DFT results

At the rev-vdW-DF2 level, the band of the antisymmetric Si-H stretch of SiH3 bonded to Si (2 modes per cell) at the reacting site after the step Si2H6(g) → Si2H5* + H* (at the two atoms of one dimer (bare Si and bare Si)) on Si(001)-2×1 with adsorbed H on all spectator sites (lateral cell size 2.4 nm²) (remark: not checked against measurements; the product may have lower forms) shows an infrared intensity (per cell, field normal to the surface) of 63 km/mol.
According to GGA-PBEsol, the band of the Si-O stretch of OH bonded to Mo and Si (mixed with the motion of the slab's own bonds; one mode per cell) at the reacting site after the step Mo(CO)6 → Mo(CO)5* + CO on alpha-cristobalite SiO2 (101) surface carrying 4.9 × 10¹⁴ single silanols/cm² (lateral cell size 1.6 nm²) (remark: not checked against measurements; the product may have lower forms) has an infrared intensity (per cell, field normal to the surface) of 140 km/mol.